Simulation summary

Task: estimate the r2SCAN-D4/SMD//B3LYP-D4 with no outer waters and a literature proton hydration energy result for the aqueous acid–base equilibrium [WO2(C3H3O4)(OH)(H2O)] ⇌ H⁺ + [WO2(C3H2O4)(OH)(H2O)]⁻ (ligand, in any protonation state: malonate) (remark: the same calculation in ωB97M-V/SMD missed its lab check; the method's mean absolute error on like measurements is 4.0 log units).
Answer: pK_a at 25 °C -2.2

Q: What does DD-PBE0 on HSE06 geometries give for a missing Y atom in bixbyite yttrium sesquioxide (charge +2, spin 3/2, on the Y site with 6 O at a mean 2.28 Å, about C2 symmetry, nucleus: O with 3 Y at 2.28 to 2.40 Å, with the most spin, mean of 2 alike) (remark: the state is in doubt; the ground state is unsure)?
A: The ¹⁷O isotropic hyperfine coupling constant is -14.3 MHz, the anisotropic part b of the ¹⁷O hyperfine interaction (A∥ = a_iso + 2b) is -43.1 MHz, the ¹⁷O quadrupole coupling constant is -16.8 MHz and the spin density integrated over the atom's Voronoi cell is 0.917 electrons.

Task: estimate the transition-state theory on ωB97M-V//r2SCAN+rVV10 result for methoxo(methyl)bis(methylcyclopentadienyl)hafnium adsorbed on a full inhibitor layer of acetylacetone (enol) (bound by Hacac + OH* → C5H7O2* + H2O; 3.3 per nm²), less one molecule per cell, on amorphous HfO2 with 6.7×10¹⁴ OH/cm² (1.19 nm² supercell, gas pressure 10 Pa) (remark: not checked against measurements; one patch of a glass that a learned potential made; with estimated vibrations).
Answer: log10(equilibrium coverage) of the molecularly adsorbed species at 250 °C, as a fraction of sites and with reactions neglected -6.3

Task: estimate the r2SCAN+rVV10//rev-vdW-DF2 result for the reaction of gaseous TiBr4 with 4 SiH4(g) to give solid TiSi2, 2 SiBr2(g) and 8 H2(g) (remark: this method missed its lab check, putting depositions too far uphill).
Answer: ΔE_elec of reaction 3.25 eV, ΔG at 200 °C with each gas at 1 bar 0.17 eV, ΔG at 300 °C with each gas at 1 bar -0.41 eV and ΔG at 400 °C with each gas at 1 bar -1.00 eV

Task: estimate the DFT (r2SCAN) result for an O atom (bonded to 2 Ga and 1 Zn at 1.82 to 1.95 Å) in amorphous 1:3:2 indium-gallium-zinc oxide (quenched sample no. 5, free of defects) (remark: such values missed their lab check; a learned potential made the glass).
Answer: ¹⁷O quadrupole coupling C_Q (eQV_zz/h) 4.71 MHz and quadrupole asymmetry parameter η 0.16

Q: What does ωB97M-V/C-PCM//B3LYP-D4 give for the breaking of the Si-O bond in a cluster model of SiO2, Si(OSiH3)2(OH)-OSiH3, on reaction with HCl in the aqueous phase (explicit solvation by 3 extra waters, 1 molar etchant in preassociated form, associative channel, distinct from the lowest channel identified) (remark: this method missed its lab check)?
A: The Gibbs energy of activation at 25 °C taken as the largest increase from the reactants or any preceding minimum is 88.5 kJ/mol.

Q: What does r2SCAN on r2SCAN+rVV10 geometries give for a self-supporting (100)-cut sheet of tetragonal anatase (I41/amd) TiO2 made up of 8 layers of cations (2×1 in-plane cell, uptake of 4 HCl per face per 72 Å²) (remark: not checked against measurements; these methods wrongly put other TiO2 phases below rutile)?
A: The total energy referenced to the bulk P42/mnm rutile phase and isolated HCl molecules (T = 0 K) is -99.8 meV per cation and the parent-crystal energy referenced to the bulk P42/mnm rutile phase is -42.5 meV per cation.

Q: What does r2SCAN-D4//ωB97X-D3(BJ) give for the gas-phase dissociative ionization e⁻ + InMe2(SiCl3) → InMe(SiCl3)⁺ + CH3 + 2 e⁻ (remark: not checked against measurements)?
A: The reaction threshold energy from thermochemistry at 0 K is 8.77 eV.

Q: What does scalar-relativistic r2SCAN give for an isolated neutral Ni–Y atom pair (lowest-energy state found, separate α and β spatial orbitals)?
A: The number of unpaired electrons (nα − nβ) at r = 0.25 Å is 1, the number of unpaired electrons (nα − nβ) at r = 0.3 Å is 1, the number of unpaired electrons (nα − nβ) at r = 0.35 Å is 1, the number of unpaired electrons (nα − nβ) at r = 0.4 Å is 1, the number of unpaired electrons (nα − nβ) at r = 0.45 Å is 1 and the number of unpaired electrons (nα − nβ) at r = 0.5 Å is 1.

Q: What does DFT (r2SCAN) give for a Zn atom (bonded to 3 O; to 4 O without the defect; 1.83 Å from the defect) at an O vacancy (charge 0; the missing O was bonded to 2 In and 2 Zn; nearest metals In at 1.6 Å, Zn at 1.8 Å, Zn at 2.1 Å, In at 2.3 Å and Ga at 3.7 Å) in amorphous In-Ga-Zn oxide (In:Ga:Zn = 5:1:6) (remark: not checked against measurements; a learned potential made the glass; with the core hole its sign may differ)?
A: The initial-state contribution to the Zn 1s binding energy shift from the average over Zn atoms in the defect-free film is 1.00 eV and the initial-state contribution to the Zn 1s binding energy shift, referenced to the same atom with no defect present is 1.13 eV.

Q: What does LAK on r2SCAN geometries give for an O atom (bonded to 1 In and 3 Zn; 2.84 Å from the defect) at an O vacancy holding one H (charge +1; as H on metal; the missing O was bonded to 1 In, 1 Ga and 2 Zn; nearest metals Zn at 1.6 Å, In at 2.2 Å, Zn at 2.6 Å, Ga at 3.1 Å and In at 3.4 Å) in amorphous InGaZnO4 (cooled at 270 K/ps) (remark: such values missed their lab check; a learned potential made the glass; includes a lasting rearrangement of the glass)?
A: The ¹⁷O quadrupole coupling C_Q (eQV_zz/h) is 2.26 MHz.

Task: estimate the harmonic transition-state theory on rev-vdW-DF2 result for *Mo(NH)(CO) → *Mo(NH) + *CO on β-Mo2N(001) (Mo/N-terminated) (remark: this method missed its lab check on barriers; the program warned about an electronic state; an earlier saddle may be higher).
Answer: log₁₀(k_−1/s⁻¹), reverse step, per site with θ = 1 for each reacting adsorbate, T = 300 °C 10.3

Task: estimate the ωB97M-V//ωB97X-D3(BJ) result for the gas-phase dissociation Si(OMe)2(OEt)⁻ → Si(OMe)(OEt)⁻ + OCH3 (remark: not checked against measurements).
Answer: dissociation energy (T = 0 K) 4.48 eV

Q: What does HSE06 on r2SCAN geometries give for an In atom (bonded to 5 O and 1 H; to 5 O without the defect; 2.20 Å from the defect) at interstitial H (charge -1; as H on metal; nearest metals Zn at 1.5 Å, In at 2.2 Å, Zn at 2.5 Å, In at 2.6 Å and Zn at 2.8 Å) in amorphous indium zinc oxide with an atomic In:Zn ratio of 1:2 (remark: such values missed their lab check, which had only other elements; a learned potential made the glass; usually not the lowest form at this charge; includes a lasting rearrangement of the glass)?
A: The ¹¹⁵In NQCC (C_Q) is 147 MHz.

Q: What does r2SCAN+rVV10 give for the P21/c monoclinic phase of HfO2 with Er dopants at 6.25% of cation sites and charge-neutralizing O vacancies at 1.56% of sites (Hf30Er2O63 SQS supercell, one configuration, matched to the polar phase's (111) plane at -2% biaxial strain, own lowest-energy orientation) (remark: the monoclinic phase is strongly distorted)?
A: The CN_eff(Er) is 6.6, the average bond length lav of Er is 2.266 Å, the CN_eff(Hf) is 6.3, the average bond length lav of Hf is 2.111 Å, the CN_eff(O) is 3.3 and the average bond length lav of O is 2.121 Å.

Q: What does RPBE//PBE0-D3(BJ) give for the gas-phase reaction Al(hfac)Cl2 → Al(CF3C(O)CHCO)Cl2 + CF3 (hfac: hexafluoroacetylacetonate) (remark: not checked against measurements)?
A: The 298 K enthalpy of reaction is 332.8 kJ/mol.

Q: What does ωB97M-V//PBE0-D3(BJ) give for the gas-phase reaction CoCl2(tmeda) + HF → CoFCl(tmeda) + HCl (tmeda: tetramethylethylenediamine) (remark: not checked against measurements; the saddle lies below the separated products; the barrier from the reactants' complex may be much higher)?
A: The one-step activation enthalpy at 298 K relative to the separated reactants is 7.3 kJ/mol, the GTS − ΣG(separated reactants) at 298 K and 1 bar, one step is 52 kJ/mol, the GTS − ΣG(separated reactants) at 500 K and 1 bar, one step is 83 kJ/mol and the GTS − ΣG(separated reactants) at 700 K and 1 bar, one step is 114 kJ/mol.

Task: estimate the DFT (r2SCAN) result for hcp-Ru STGB (11-23)[1-100] with Mo solute (substitutional at a Ru site 1.2 Å from the GB plane, one solute per 0.83 nm²) (remark: this method missed its lab check).
Answer: solute binding energy relative to a substitutional site in bulk Ru, negative if bound -0.19 eV

Q: What does HSE06 on r2SCAN+rVV10 geometries give for a free-standing (010) film of 2 cation layers cut from monoclinic (P21/c) ZrO2 (bare) (remark: this method missed its lab check; it may have no barrier to the lower form; only metastable; the k-mesh can miss a band edge)?
A: The IP (bulk VBM, higher-vacuum-level side) is 8.32 eV and the ionisation energy I from bulk Ev at the face with lower E_vac is 8.31 eV.

Q: What does r2SCAN on r2SCAN+rVV10 geometries give for a C atom (bonded to 2 C and O, and to N of the surface) of intact adsorbed acetylacetone (enol) on bare AlN(10-10) (coverage 1.08 per nm²) (remark: at best metastable, as a reacted form is lower)?
A: The net Bader charge of the carbon atom in the ground state is 0.66 e, the QTAIM charge of C in the presence of the core hole, including the hole's charge is -0.34 e and the increase in the adsorbate's Bader electron population with the core hole (an overestimate of the charge transfer) is 0.70.

Task: estimate the transition-state theory on rev-vdW-DF2//r2SCAN+rVV10 (no better than guessing on published processes) result for the initial uptake of tetrakis(tert-butoxo)hafnium after the inhibitor (dimethylamino)trimethylsilane (100 Pa; a full layer wherever it stays) on clean W(110) vs. a-Si3N4, σ(NH2) = 4.3 nm⁻², σ(NH) = 4.3 nm⁻² (at 10 Pa precursor) (remark: this method missed its lab check on sticking probabilities; first steps on ideal surfaces, not a film's selectivity; one patch of a glass that a learned potential made; the slab has a lower form; this approach missed its lab check on selectivity; uptake on W(110) may be too high).
Answer: log10 of the ratio of the uptake rate on W(110) to that on Si3N4 at 150 °C -20.9, log10 of the ratio of the uptake rate on W(110) to that on Si3N4 at 250 °C -16.9 and log10 of the ratio of the uptake rate on W(110) to that on Si3N4 at 350 °C -14.3

Q: What does harmonic transition-state theory on optB88-vdW//rev-vdW-DF2 give for the ALD surface step H2O* + F* → HF* + OH* on Mo(110) with 10.7 nm⁻² of preadsorbed F (slab cell with a surface area of 1.12 nm²) (remark: the same calculation in rev-vdW-DF2 missed its lab check on clean surfaces' barriers; the layer rearranges into a higher form than its reference, and a lower one may exist; the layer has a lower arrangement that the search missed)?
A: The log10 k_fwd (s⁻¹ per site, unit coverages) at 200 °C is 6.9, the log10 k_fwd (s⁻¹ per site, unit coverages) at 300 °C is 8.3 and the log10 k_fwd (s⁻¹ per site, unit coverages) at 400 °C is 9.2.

Task: estimate the rev-vdW-DF2 result for CHCHC(ads) → CCHC(ads) + H(ads) on Rh(111) at a CN precoverage of 2.0 nm⁻² (slab cell with a surface area of 1.01 nm²) (remark: not checked against measurements).
Answer: reaction energy for separately adsorbed reactants and products 0.35 eV

Q: What does PBEsol + Boltzmann transport with a constant relaxation time give for TiP-type zirconium monoarsenide (r2SCAN-optimized geometry) (remark: the same calculation in r2SCAN missed its lab check on Hall coefficients for a constant mean free path)?
A: The 295 K ordinary Hall coeff. (low field, B along a, − for electrons, + for holes) is -16.0 ×10⁻¹⁰ m³/C, the 295 K low-field ordinary Hall coefficient (B along c, electrons negative, holes positive) is -8.50 ×10⁻¹⁰ m³/C and the low-field ordinary Hall constant at 295 K, averaged over field directions (positive if hole-like) is -13.5 ×10⁻¹⁰ m³/C.